Simulation summary

r2SCAN on HSE06 geometries run on monoclinic HfO2, cobalt-on-hafnium substitution, charge +1, spin 1, about C1 symmetry, nucleus: O with 1 Co at 1.89 Å and 3 Hf at 2.18 to 2.30 Å, 1.89 Å from the atom with the most spin (remark: a lower, rearranged state exists; the ground state is unsure; in a test radical the isotropic part was over 25% off the all-electron value) finished: ¹⁷O isotropic hyperfine coupling constant = 2.30 MHz, A_dip(¹⁷O) (A∥ = A_iso + 2A_dip) = 4.01 MHz
r2SCAN on HSE06 geometries run on low quartz (O2Si), oxygen vacancy neighboring a carbon-on-silicon substitution, charge +1, spin 1/2, about C1 symmetry, nucleus: O with 1 C at 1.28 Å and 1 Si at 1.71 Å, 4.05 Å from the atom with the most spin (remark: this charge is never the stable one; in a test radical the isotropic part was over 25% off the all-electron value) finished: ¹⁷O isotropic hyperfine coupling constant = -4.57 MHz, A_dip(¹⁷O) (A∥ = A_iso + 2A_dip) = -0.60 MHz